[r²SCAN+U] V2Mn2BaO8 (I41/acd), for T = 600 K: κL ∥ a (within one 100 nm grain) = 1.1 W m-1 K-1, κL along b in a single 100 nm grain = 1.1 W m-1 K-1, grain-interior phonon thermal conductivity parallel to c at 100 nm grain size = 1.5 W m-1 K-1
[r²SCAN+U] NiInTeO6 (P42nm), at 600 K: κL ∥ a (within one 100 nm grain) = 3.6 W m-1 K-1, κL along b in a single 100 nm grain = 3.6 W m-1 K-1, grain-interior phonon thermal conductivity parallel to c at 100 nm grain size = 3.4 W m-1 K-1
[DFT-r2SCAN] BaVO6P (P21/c), for T = 300 K: κL ∥ a (within one 100 nm grain) = 1.0 W m-1 K-1, κL along b in a single 100 nm grain = 1.5 W m-1 K-1, grain-interior phonon thermal conductivity parallel to c at 100 nm grain size = 1.6 W m-1 K-1
[r²SCAN+U] MoInO4 (C2/c), for T = 300 K: κL ∥ a (within one 100 nm grain) = 4.7 W m-1 K-1, κL along b in a single 100 nm grain = 2.4 W m-1 K-1, grain-interior phonon thermal conductivity parallel to c at 100 nm grain size = 4.8 W m-1 K-1
[DFT-r2SCAN] Cr4MgCu2S8 (R-3m), for T = 300 K: κL ∥ a (within one 100 nm grain) = 2.1 W m-1 K-1, κL along b in a single 100 nm grain = 2.1 W m-1 K-1, grain-interior phonon thermal conductivity parallel to c at 100 nm grain size = 1.9 W m-1 K-1
[r²SCAN+U] FeY2SbO7 (Imma), for T = 300 K: κL ∥ a (within one 100 nm grain) = 2.2 W m-1 K-1, κL along b in a single 100 nm grain = 2.2 W m-1 K-1, grain-interior phonon thermal conductivity parallel to c at 100 nm grain size = 1.9 W m-1 K-1
[DFT-r2SCAN] Mn5MgSe6 (C2/m), for T = 300 K: κL ∥ a (within one 100 nm grain) = 2.3 W m-1 K-1, κL along b in a single 100 nm grain = 2.1 W m-1 K-1, grain-interior phonon thermal conductivity parallel to c at 100 nm grain size = 2.3 W m-1 K-1
[r²SCAN+U] GaCoTeO6 (P42nm), for T = 600 K: κL ∥ a (within one 100 nm grain) = 8.3 W m-1 K-1, κL along b in a single 100 nm grain = 8.3 W m-1 K-1, grain-interior phonon thermal conductivity parallel to c at 100 nm grain size = 9.0 W m-1 K-1
[DFT-r2SCAN] SrZrGe2O7 (C2), at 600 K: κL ∥ a (within one 100 nm grain) = 1.7 W m-1 K-1, κL along b in a single 100 nm grain = 1.2 W m-1 K-1, grain-interior phonon thermal conductivity parallel to c at 100 nm grain size = 1.6 W m-1 K-1
[r²SCAN+rVV10] Hg2As3Br (C2/c), for T = 300 K: κL ∥ a (within one 100 nm grain) = 1.0 W m-1 K-1, κL along b in a single 100 nm grain = 0.80 W m-1 K-1, grain-interior phonon thermal conductivity parallel to c at 100 nm grain size = 0.67 W m-1 K-1
[r²SCAN+rVV10] Y4OsBr4 (C2/c), at 300 K: κL ∥ a (within one 100 nm grain) = 0.86 W m-1 K-1, κL along b in a single 100 nm grain = 0.85 W m-1 K-1, grain-interior phonon thermal conductivity parallel to c at 100 nm grain size = 2.1 W m-1 K-1
[DFT-r2SCAN] SrZrTeO6 (P312), at 600 K: κL ∥ a (within one 100 nm grain) = 2.6 W m-1 K-1, κL along b in a single 100 nm grain = 2.6 W m-1 K-1, grain-interior phonon thermal conductivity parallel to c at 100 nm grain size = 1.5 W m-1 K-1
[r²SCAN+rVV10] In2CdGeAs4 (I-42m), for T = 600 K: κL ∥ a (within one 100 nm grain) = 2.2 W m-1 K-1, κL along b in a single 100 nm grain = 2.2 W m-1 K-1, grain-interior phonon thermal conductivity parallel to c at 100 nm grain size = 2.0 W m-1 K-1
[r²SCAN+rVV10] CdMgTe2 (Pmn21), for T = 300 K: κL ∥ a (within one 100 nm grain) = 2.6 W m-1 K-1, κL along b in a single 100 nm grain = 1.9 W m-1 K-1, grain-interior phonon thermal conductivity parallel to c at 100 nm grain size = 2.1 W m-1 K-1
[r²SCAN+rVV10] Ba6TeS4 (Cmcm), for T = 300 K (remark: metallic, and in good metals electrons carry most of the heat; the lattice part leaves out scattering by electrons, so may be too high): κL ∥ a (within one 100 nm grain) = 2.5 W m-1 K-1, κL along b in a single 100 nm grain = 1.1 W m-1 K-1, grain-interior phonon thermal conductivity parallel to c at 100 nm grain size = 0.84 W m-1 K-1
[DFT-r2SCAN] Bi6SeO12 (R-3), at 300 K: κL ∥ a (within one 100 nm grain) = 1.1 W m-1 K-1, κL along b in a single 100 nm grain = 1.1 W m-1 K-1, grain-interior phonon thermal conductivity parallel to c at 100 nm grain size = 2.0 W m-1 K-1